compound	symmetry	case	functional	density of states within about 0.2 eV of the Fermi level [states/eV per atom]
vanadium metal (V)	Im-3m, No. 229	(001) face, 8.9 Å film	GGA-PBEsol	1.028